[HSE06] K2RuCl4Br2 (I4/mmm, no. 139), (100) slab, film thickness 10.4 Å: electron affinity (EA) = 5.55 eV
[r²SCAN+D3(BJ)] SbSeCl (R-3m, no. 166), two-dimensional (2D) nanosheet, thickness of 5 layers (remark: doubtful): electron affinity (EA) = 5.38 eV
[r²SCAN+rVV10] MgZnSi2O6 (C2/c), (110) surface, 12.9 Å film: electron affinity (EA) = 3.30 eV
[TASK] GaAlN2, (010)-oriented slab, thickness t ≈ 8 Å: electron affinity (EA) = 1.37 eV
[LDA] SrGe2As2 (R-3m, no. 166), two-dimensional (2D) nanosheet, thickness of 2 layers: electron affinity (EA) = 4.09 eV
[rVV10] CrPO5 (P4/n, no. 85), two-dimensional (2D) nanosheet, thickness of 2 layers: electron affinity (EA) = 5.97 eV
[r²SCAN] ZrI2, sulfur substitutional on iodine (site 1 of 2) in a sheet, on 1 of 24 sublattice sites (remark: doubtful): electron affinity (EA) = 3.80 eV
[r²SCAN+SOC] Ba4Bi2S (C2/m), (110) surface, 8.9 Å film: electron affinity (EA) = 1.97 eV
[HSE06] Fr2Na3Br5 (C2/m, no. 12), (010) slab, film thickness 9.3 Å: electron affinity (EA) = 1.86 eV
[GGA-PBEsol] BaLa2SnO6 (P21/c, no. 14), (001) slab, film thickness 8.7 Å: electron affinity (EA) = 1.18 eV
[LDA] Ca5As4P4 (C2/m, no. 12), (010) slab, film thickness 18.1 Å: electron affinity (EA) = 2.81 eV
[TM] Cs2PtF6 (P-3m1, no. 164), (11-20) slab, film thickness 9.3 Å: electron affinity (EA) = 3.54 eV
[r²SCAN] CoI3 (R-3, no. 148), two-dimensional (2D) nanosheet, thickness of 2 layers: electron affinity (EA) = 4.64 eV
[GGA-PBEsol] MgHgBeS3 (P3m1, no. 156), (11-20) slab, film thickness 3.9 Å: electron affinity (EA) = 3.47 eV
[r²SCAN+rVV10] Pd2SeS3 (Pc), sheet, 1 layer: electron affinity (EA) = 4.57 eV
[GGA-PBEsol] Ga2Al3As5 (Cm, no. 8), (010) slab, film thickness 8.0 Å: electron affinity (EA) = 4.23 eV
[r²SCAN+rVV10] GaAl2Te3 (C2/m), sheet, 1 layer: electron affinity (EA) = 3.20 eV
[HSE06] LiCdBO3 (P-1, no. 2), (110) slab, film thickness 13.1 Å: electron affinity (EA) = 2.17 eV
[r²SCAN] YSeF (P63/mmc, no. 194), (11-20) slab, film thickness 9.9 Å: electron affinity (EA) = 3.87 eV
[GGA-PBEsol] HgGeSe (Pmn21, no. 31), (110) slab, film thickness 9.9 Å: electron affinity (EA) = 4.33 eV
[r²SCAN+SOC] Sr3Bi2 (P-3m1), (11-20) surface, 14.1 Å film: electron affinity (EA) = 2.89 eV
[HSE12s] CaO3, (010) film, about 9 Å thick, with Se for the outermost O: electron affinity (EA) = 3.64 eV
[r²SCAN] V2CdCl6 (C2/m, no. 12), two-dimensional (2D) nanosheet, 1-layer slab (remark: not the ground state): electron affinity (EA) = 3.08 eV
[LDA] GaAlBAs3 (Imm2, no. 44), (100) slab, film thickness 7.5 Å: electron affinity (EA) = 4.82 eV
[HSE06] Sr2BiI (R-3m), (11-20) surface, 4.9 Å film: electron affinity (EA) = 2.49 eV
[sX-LDA] Na4InBr5 (I4/m, no. 87), (100) slab, film thickness 9.6 Å: electron affinity (EA) = 2.17 eV
[HSE06] Tl3ClBr2 (Immm, no. 71), (100) slab, film thickness 11.5 Å: electron affinity (EA) = 2.94 eV
[WC] Sc2Sb2Se3Te3, two-dimensional (2D) nanosheet (remark: doubtful): electron affinity (EA) = 4.17 eV
[HSE06+D3(BJ)] Ti2TeSe6 (C2/m), sheet, 3 layers: electron affinity (EA) = 4.98 eV
[r²SCAN+rVV10] Cs2MnBr6 (Fm-3m, no. 225), (110) slab, film thickness 11.2 Å: electron affinity (EA) = 5.84 eV
[r²SCAN] K2S3 (Cmc21, no. 36), (100) slab, film thickness 10.8 Å: electron affinity (EA) = 3.14 eV
[LDA] InAl3As3Sb (P3m1), (11-20) surface, 6.2 Å film: electron affinity (EA) = 4.50 eV